DFT results

Compound & Space group & System & Method & Remark & Result & experimental value \\
\hline
Hf$_2$NbFe$_4$Ge$_4$ & #71 & - & r2SCAN meta-GGA & - & magnetic moment 0.67 μB per atom & - \\
Cd$_2$Hg$_3$S$_5$ & #160 & +1.2% strain applied along the [1$\bar{1}$00] axis & DFT (PBEsol) & - & volume 25.3 Å³ per atom & - \\
ScTiRu$_6$B & #131 & - & SevenNet-0 (machine-learned potential) & - & transverse wave speed c$_T$ in a polycrystalline solid 1.802 km s⁻¹; Debye characteristic temperature from elastic data 251.2 K & - \\
Sn$_2$MnSe$_3$S$_3$ & #8 & - & HSE06 hybrid DFT & doubtful: it includes the strain energy of another functional's geometry & formation energy -0.39 eV per atom & - \\
LaY$_2$Co$_4$Ga$_2$ & #12 & +2.25% strain applied along the [001] axis & WC & - & near-Fermi-level density of states (DOS, window half-width ≈ 0.2 eV) 1.161 states/eV per atom; degree of spin polarisation around E$_F$ -31.75 %; maximum local spin moment 0.834 μ_B & - \\
BaP3 & P21/c & - & HSE06 hybrid DFT & doubtful: it includes the strain energy of another functional's geometry & formation energy -0.77 eV per atom & - \\
beta-SnSe & Cmcm & +2% uniaxial strain along [001], other dimensions held & r²SCAN+rVV10 & - & hole effective mass (harmonic mean over directions) 0.109 mₑ; ΔE vs. the undeformed cell 2.530 meV atom⁻¹; σ$_{uniaxial}$ (tensile > 0) 1.554 GPa & unstrained SnSe (orthorhombic, Pnma): hole mass = 0.15 m_e (density-of-states) \\
CsLaCdSe$_3$ & #63 & - & PET-MAD-S 1.6+D3(BJ) (machine-learned potential) & - & incompressibility 23 GPa & - \\